First-principles data

| compound | case | functional | remark | G$_{rel}$ of the product complex (25 °C, reference: infinitely separated reactants) [kJ mol⁻¹] |
|---|---|---|---|---|
| Zr-O bond breaking by F⁻(aq) in ZrO$_2$ modeled as a Zr(OH)$_3$-OZr(OH)$_3$ cluster | 2 further explicit waters, etchant at 1 mol/L, a path on which the metal first binds the new group | LC-ωPBE-D3(BJ)/SMD//B3LYP-D4 | this method missed its lab check; includes the metal's uptake of water; the metal may hold too few waters; forms with a further bridge, which can be much lower, were left out | -40.8 |
| aqueous reaction of the HF$_2$⁻ ion with Y(OH)$_2$(H$_2$O)–OSi(OH)$_3$ (a molecular model of yttrium silicate) to cleave the Y–O linkage | 3 further explicit waters, etchant at 1 mol/L, a path on which the metal first binds the new group | ωB97M-V/SMD//B3LYP-D4 | this method missed its lab check; includes the metal's uptake of water; the metal may hold too few waters; forms with a further bridge, which can be much lower, were left out | -91.1 |
| the aqueous cleavage of the Si-O bond of SiF3-OSiH3 (a cluster model of SiO2) by HF | 6 further explicit waters, etchant at 1 mol/L, associative path | PBE0-D3(BJ)/SMD//B3LYP-D4 | this method missed its lab check | 3.0 |
| breaking of the silicon-silicon bond in Si(OH)$_3$-SiH$_2$SiH$_3$ (a molecular model of silicon) by the OH⁻ ion in water | 3 further explicit waters, etchant at 1 mol/L, associative path | ωB97M-V/C-PCM//B3LYP-D4 | this method missed its lab check | -110.9 |